{"formula": "PrPd2Ga3", "sg": "P6/mmm", "xc": "anisotropic Eliashberg theory in r2SCAN", "superconducting temperature by anisotropic Eliashberg theory in r2SCAN, with any correction for spin-orbit coupling [K]": 1.7}
{"formula": "La3TeS2", "sg": "P-3m1", "case": "(10-13) surface", "xc": "r2SCAN+rVV10", "surface energy [J/m²]": 0.92}
{"formula": "Ta₇(P₂O₇)₈", "sg": "P1̄", "xc": "DFT-r2SCAN", "remark": "the magnetic order is undecided", "net magnetic moment [μB per atom]": 0.04}
{"formula": "Sc₅GeS₅", "sg": "C2/m", "xc": "DFT-PBEsol", "phonon-limited resistivity at 300 K along the best direction [μΩ cm]": 22.11, "ratio of the highest to the lowest resistivity by direction": 1.26, "phonon-limited resistivity at 77 K by Ziman's formula [μΩ cm]": 2.29, "rise of the phonon-limited resistivity with temperature at 300 K [% per K]": 0.400, "Drude lifetime of the electrons at 300 K [fs]": 21.8, "plasma energy in PBEsol [eV]": 3.01}
{"formula": "Mn₆AlSi", "sg": "C2/m", "xc": "DFT-r2SCAN", "shear modulus [GPa]": 66, "Young's modulus [GPa]": 160}
{"formula": "Li₄NCl", "sg": "R3̄m", "xc": "DFT-r2SCAN", "scattering efficiency of the strongest Raman line above 50 cm⁻¹ [10⁻⁹ per cm and steradian]": 192.7, "scattering efficiency of all the Raman lines above 50 cm⁻¹, longitudinal ones aside [10⁻⁹ per cm and steradian]": 531.9, "share of the strongest Raman line in the spectrum's area [%]": 36, "highest vibration at Γ, without the longitudinal shift [cm⁻¹]": 626}
{"formula": "orthorhombic MgGeN₂", "sg": "Pna2₁", "xc": "r2SCAN+rVV10", "density [g/cm³]": 4.44, "energy above competing phases [meV/atom]": -258, "cohesive energy [eV/atom]": 4.66, "observed": "density 4.41 g/cm³ (X-ray density, X-ray powder diffraction)"}
{"formula": "MgGa₂", "sg": "Pbam", "xc": "DFT-r2SCAN", "shear modulus [GPa]": 19, "Young's modulus [GPa]": 51}